[rVV10] C6H4F4Br2Bi2 (space group P-1): lowest q = 0 optical phonon frequency ν_opt (minus sign if imaginary) = 26.18 cm⁻¹
[GGA-PBEsol] Sr10N4SeS3 (space group P1), -3% biaxial strain in the (010) plane, other dimensions held: m_e* = 0.29 mₑ
[HSE03] Ir3 Ru1 (space group Pm-3m), at the lattice parameters of ZrIr3: calculated band gap E_g = 0.00 eV
[HSE06 hybrid DFT] Ba1 Cu1 P2 Sr1 (space group Cmc21), -1% (001) biaxial strain: calculated band gap E_g = 0.00 eV
[DFT-LDA] Fe1 W3 (space group Fm-3m): ΔE_f = 0.16 eV per atom
[GGA-PBEsol] Eu2PBr (space group R-3m), +1% uniaxial strain along [11-20]: net spin moment = 3.47 Bohr magnetons per atom
[HSE06 hybrid DFT] Ag2 Hf5 Ta1 (space group P-4m2), +1.2% axial strain in the [001] direction: density of states N(E) averaged over approximately E_F ± 0.2 eV = 0.679 states/eV per atom, strain energy E_s = 1.924 meV atom⁻¹, uniaxial normal stress (compression negative) = 2.512 GPa
[HSE06 hybrid DFT] Al1 As1 In2 P2 (space group P3m1): unit-cell edge length a = 4.112 angstrom, lattice constant c = 20.23 angstrom, mass per unit volume = 4.413 g/cm^3, mean nearest-neighbour distance = 2.485 angstrom, shortest P–neighbor distance in the first coordination shell = 2.358 angstrom, d_max from P to its first coordination shell = 2.564 angstrom
[HSE06 hybrid DFT] Cr1 Ni1 Si1 (space group Pnma), ↑↓↑↓ spin order: calculated band gap E_g = 0.00 eV
[GGA-PBEsol] Co1 Ni8 Pt2 (space group C2/m), -0.5% (010) biaxial strain: unit-cell edge length a = 12.74 angstrom, cell length b = 3.604 angstrom, lattice constant c = 5.636 angstrom, mass per unit volume = 12.27 g/cm^3, mean nearest-neighbour distance = 2.429 angstrom, shortest Co–neighbor distance in the first coordination shell = 2.426 angstrom
[r2SCAN meta-GGA] tetragonal calcium titanate (remark: doubtful): m_e* = 0.88 mₑ
[r2SCAN meta-GGA] Li4Sc2Al2Se3S5 (space group P1): hole effective mass (harmonic mean over directions) = 1.725 mₑ